Calculated properties

crystal & symmetry & system & method & remark & result & measured \\
\hline
Cr$_{8}$Mo & I4/mmm, No. 139 & (101) face, 5.4 Å thin film & v2-sregTM & - & density of states within about 0.2 eV of the Fermi level 1.360 states/eV per atom & - \\
Zn$_{2}$Hg$_{4}$Se$_{3}$Te$_{3}$ & Cm, No. 8 & - & optPBE-vdW & - & calculated band gap 0.00 eV & - \\
NiPd$_{3}$PtFe$_{5}$ & P4mm, No. 99 & (110) face, 7.5 Å thin film & r2SCAN & - & surface energy 2.04 J/m2 & - \\
ZrNiAl-type AlPdGd & - & (10$\bar{1}$0) face, 6.2 Å thin film & r2SCAN & doubtful: it includes the strain energy of another functional's geometry & surface energy 1.37 J/m2 & - \\
Ga$_{3}$RhY$_{3}$Si$_{2}$ & P$\bar{6}$2m, No. 189 & (10$\bar{1}$0) face, 11.8 Å thin film & PBEsol & - & surface energy 1.38 J/m2 & - \\
Fe$_{2}$YGeP & I4mm, No. 107 & (100) face, 5.8 Å thin film & PBEsol & doubtful & density of states within about 0.2 eV of the Fermi level 1.118 states/eV per atom; spin polarisation near the Fermi level -31.25 %; largest spin moment on one atom 1.470 μB & - \\
BaSrSi & F-43m & neutral Ba vacancy, 24-atom cell & r2SCAN & - & mean outward shift of the defect site's first shell of neighbours 0.118 Å; largest shift of a host atom 0.378 Å & - \\
In$_{7}$P$_{2}$As$_{4}$Sb & P1, No. 1 & neutral As$_{P}$ center (site 2 of 2), 42-atom cell, μ$_{i}$ = μ$_{i}$(pure element) & PBEsol & - & formation energy -0.05 eV & - \\
Sn$_{4}$Ga$_{2}$In$_{5}$ & C2/m, No. 12 & neutral V$_{In}$ center (9-fold site), 33-atom cell, μ$_{i}$ = μ$_{i}$(pure element) & r2SCAN & doubtful & formation energy 0.39 eV & - \\
Si2CGe & Cm & (010) surface, 5.0 Å film & PET-MAD-S 1.6 (machine-learned potential) & - & surface energy 1.33 J/m2 & - \\
cadmium(II) selenide & Pmmn, No. 59 & - & HSE06 & - & calculated smallest direct gap 1.552 eV & CdSe (hexagonal, P63mc): band gap = 1.75 eV \\
CoSmSb$_{2}$ & P4/nmm, No. 129 & - & PBEsol & - & magnetic moment 1.59 μB/atom & - \\